HSE06 ΔSCF on r2SCAN+rVV10 geometries run on α-quartz SiO2(10-10) bearing 7.6 vicinal Si-OH per nm², C atom (bonded to 3 H and Al; C-Al 1.97 Å) of intact adsorbed AlMe3, coverage = 0.76/nm2 (remark: not checked against measurements) finished: C 1s CLS (reference: C bonded to 3 H and Al in TMAl gas) = -1.14 eV
HSE06 ΔSCF on r2SCAN+rVV10 geometries run on HfO2(001) (monoclinic, clean surface), C atom (bonded to 3 H and C; one of 2 alike) of intact adsorbed acetylacetone (enol), coverage = 0.95/nm2 (remark: not checked against measurements; the surface is metastable, as it has a lower form; at best metastable, as a reacted form is lower; a bond of the surface opens) finished: C 1s BE shift relative to the free Hacac molecule (C bonded to 3 H and C), 2-atom average = -0.99 eV
r2SCAN ΔSCF on r2SCAN+rVV10 geometries run on α-Al2O3 (0001) (hydroxylated, bridging OH: 15.3 nm⁻²), C atom (bonded to 3 H and N; one of 4 alike) of intact adsorbed Zr(NEtMe)4, coverage = 0.73/nm2 (remark: not checked against measurements) finished: carbon 1s core-level binding-energy shift relative to gas-phase TEMAZ C bonded to 3 H and N, averaged over 4 atoms = -1.06 eV, initial-state part of the C 1s shift (relative to C bonded to 3 H and N in gaseous Zr(NEtMe)4, a mean over 4 such atoms) = -0.21 eV, final-state (screening) part of the C 1s shift (relative to C bonded to 3 H and N in gaseous Zr(NEtMe)4, a mean over 4 such atoms) = -0.85 eV